MACE-MPA-0 (machine-learned potential) run on ordered In0.75Al0.25Sb0.625As0.375 (#5) finished: G_VRH = 19.37 GPa, VRH Young's modulus = 50.88 GPa, Γ-point frequency of the computational cell's topmost phonon branch = 315.0 cm^-1, mixing energy relative to In3AlSb4 and In3AlAs4 in the Pmm2 structure = 13.43 meV per atom, Poisson's ratio (Hill) = 0.313, hardness (Vickers, empirical estimate) = 2.925 GPa